crystal & symmetry & case & method & remark & surface energy [J/m2] \\
\hline
Li5Ag4Sb3 & I-4m2 & (101) surface & r2SCAN & - & 0.49 \\
Au$_2$SnS$_2$ & P2$_1$/c & (11$\bar{1}$)-oriented surface & r2SCAN & - & 0.18 \\
ZnIn$_{22}$SnO$_{32}$ & P$\bar{4}$2m & (111)-oriented surface & r2SCAN+rVV10 & - & 0.69 \\
marcasite-type RuTe2 & Pnnm & (010) surface & r2SCAN & - & 1.03 \\
Ni$_2$GaO$_4$ & Pmma & (001)-oriented surface & r2SCAN & - & 1.50 \\
Li$_6$BP(PO$_4$)$_2$ & Pm & (001)-oriented surface & r2SCAN+rVV10 & - & 0.14 \\
tungsten trioxide & P31m & (10$\bar{1}$0)-oriented surface & r2SCAN & may be polar & 2.21 \\
Li$_3$InBi$_2$ & I$\bar{4}$2d & (102)-oriented surface & r2SCAN+rVV10 & - & 0.51 \\